Computed values

Formula & Space group & Functional & ΔEf [eV atom⁻¹] \\
\hline
TiOI2 & Imm2, #44 & HSE06+D3 & -1.57 \\